Computed values

Sr₂Pt₄PdGa₃ (P4̄m2, #115), neutral platinum-site vacancy (V_{Pt}) (site 1 of 3), 30-atom supercell; GGA-PBEsol; D(E) averaged from about 0.4 eV below to about 0.4 eV above E_F 0.449 states/eV per atom
Zr₂Si (I4/mcm, #140), antimony-for-silicon substitution (Sb_{Si}), substitution level 1/8; GGA-PBEsol; D(E) averaged from about 0.4 eV below to about 0.4 eV above E_F 0.573 states/eV per atom
CaMgAu₅ (I4̄m2, #119); BEEF-vdW; D(E) averaged from about 0.4 eV below to about 0.4 eV above E_F 0.340 states/eV per atom
Ca₂Cu₄GeAs₃ (P4̄m2, #115), neutral arsenic-site vacancy (V_{As}) (5-fold site), 30-atom supercell; GGA-PBEsol; D(E) averaged from about 0.4 eV below to about 0.4 eV above E_F 0.301 states/eV per atom
MgScPt (P31m, #157), silver-for-magnesium substitution (Ag_{Mg}), substitution level 1/9; GGA-PBEsol; D(E) averaged from about 0.4 eV below to about 0.4 eV above E_F 0.740 states/eV per atom
Ca₆CuPtAu (P312, #149); r2SCAN+rVV10; D(E) averaged from about 0.4 eV below to about 0.4 eV above E_F 0.543 states/eV per atom
B2 CoAl (Pm3̄m, #221); SOGGA11; D(E) averaged from about 0.4 eV below to about 0.4 eV above E_F 0.560 states/eV per atom
4Hb-TaSe2 (P63/mmc); TM; D(E) averaged from about 0.4 eV below to about 0.4 eV above E_F 0.544 states/eV per atom
MoAl₅ (P6₃22, #182), zirconium-for-molybdenum substitution (Zr_{Mo}), substitution level 1/8; DFT-LDA; D(E) averaged from about 0.4 eV below to about 0.4 eV above E_F 0.252 states/eV per atom
HfTi₂VN₄ (P4mm, #99); HSE; D(E) averaged from about 0.4 eV below to about 0.4 eV above E_F 0.401 states/eV per atom
SrAu₄In (F4̄3m, #216); WC; D(E) averaged from about 0.4 eV below to about 0.4 eV above E_F 0.483 states/eV per atom; modulus of rigidity (Hill average) 19.50 GPa; VRH Young's modulus 54.86 GPa; c11 114.9 GPa; c12 89.47 GPa; c44 25.99 GPa
Ta2Ru5Co (P4/mmm), Nb substituting for Ta (next to 4 Co and 8 Ru), 12.5% Nb; GGA-PBEsol; D(E) averaged from about 0.4 eV below to about 0.4 eV above E_F 1.118 states/eV per atom
Co2Ni4Cu3Pt (C2); r²SCAN; D(E) averaged from about 0.4 eV below to about 0.4 eV above E_F 0.889 states/eV per atom; spin polarisation in the vicinity of the Fermi level -60.28 %; highest spin moment of any atom 2.004 μ_B; CoNi₂Cu₂–CoNi₂Pt₂ mixing energy (Imm2 endmembers as reference) -7.070 meV atom⁻¹
Sc₄RhNi₂Zn (R3̄m, #166); r2SCAN+rVV10+SOC; D(E) averaged from about 0.4 eV below to about 0.4 eV above E_F 0.611 states/eV per atom
HfV3Al2C2 (P3m1), neutral C vacancy (next to 3 Hf and 3 V), 32-atom cell; SCAN+rVV10; D(E) averaged from about 0.4 eV below to about 0.4 eV above E_F 0.583 states/eV per atom
Zr₃Rh₂PdAl₃ (P31m, #157); r²SCAN; D(E) averaged from about 0.4 eV below to about 0.4 eV above E_F 0.449 states/eV per atom